DFT results

Formula	Case	Functional	Remark	Vertical CTL (+1 → 0) referenced to the VBM of a-HfO2 [eV]	Ionic relaxation energy in charge state 0 after a vertical transition from charge state +1 [eV]	ΔQ (+1/0) [amu^½ Å]
C substituting for Hf near the a-HfO2/a-SiO2 interface	distance to interface 2 = 0.1 Å, in a-SiO2, O coordination number 7	HSE06	one site in one model; a metastable level; includes a wider rearrangement of the stack; not converged with the cell's size; this method missed its lab check; includes rebonding	2.49	1.82	7.6